[DFT-r2SCAN] Li2PtH6 [Fm-3m]: bulk modulus divided by modulus of rigidity = 1.30, longitudinal wave speed c_L = 3.75 km/s, v_t = 2.31 km/s, Debye sound velocity v_D = 2.55 km/s, T_Debye = 374 K, minimum lattice contribution to the thermal conductivity = 1.1 W/mK
[DFT-r2SCAN] Mn2Pt4Zn3 [C2/m] (remark: metallic, and in good metals electrons carry most of the heat): bulk modulus divided by modulus of rigidity = 2.99, longitudinal wave speed c_L = 4.23 km/s, v_t = 2.04 km/s, Debye sound velocity v_D = 2.29 km/s, T_Debye = 280 K, minimum lattice contribution to the thermal conductivity = 0.78 W/mK
[DFT-r2SCAN] Mg2Pd3Si2 [R3m] (remark: metallic, and in good metals electrons carry most of the heat): bulk modulus divided by modulus of rigidity = 2.85, longitudinal wave speed c_L = 5.26 km/s, v_t = 2.57 km/s, Debye sound velocity v_D = 2.89 km/s, T_Debye = 344 K, minimum lattice contribution to the thermal conductivity = 0.93 W/mK
[DFT-r2SCAN] AgAuGa2O4 [P-6m2]: bulk modulus divided by modulus of rigidity = 3.22, longitudinal wave speed c_L = 5.22 km/s, v_t = 2.44 km/s, Debye sound velocity v_D = 2.75 km/s, T_Debye = 358 K, minimum lattice contribution to the thermal conductivity = 1.1 W/mK
[DFT-r2SCAN] Ti6Sn2O [P-3m1] (remark: metallic, and in good metals electrons carry most of the heat): bulk modulus divided by modulus of rigidity = 4.42, longitudinal wave speed c_L = 5.26 km/s, v_t = 2.19 km/s, Debye sound velocity v_D = 2.48 km/s, T_Debye = 293 K, minimum lattice contribution to the thermal conductivity = 0.84 W/mK
[DFT-r2SCAN] ScZrGa4 [Immm] (remark: metallic, and in good metals electrons carry most of the heat): bulk modulus divided by modulus of rigidity = 1.88, longitudinal wave speed c_L = 5.16 km/s, v_t = 2.88 km/s, Debye sound velocity v_D = 3.21 km/s, T_Debye = 368 K, minimum lattice contribution to the thermal conductivity = 0.90 W/mK
[DFT-r2SCAN] HfZrCuIn [P4mm] (remark: metallic, and in good metals electrons carry most of the heat): bulk modulus divided by modulus of rigidity = 2.71, longitudinal wave speed c_L = 4.21 km/s, v_t = 2.09 km/s, Debye sound velocity v_D = 2.35 km/s, T_Debye = 261 K, minimum lattice contribution to the thermal conductivity = 0.65 W/mK
[DFT-r2SCAN] Hf3FeAl12 [P4/mmm] (remark: metallic, and in good metals electrons carry most of the heat): bulk modulus divided by modulus of rigidity = 1.48, longitudinal wave speed c_L = 6.01 km/s, v_t = 3.58 km/s, Debye sound velocity v_D = 3.96 km/s, T_Debye = 467 K, minimum lattice contribution to the thermal conductivity = 1.2 W/mK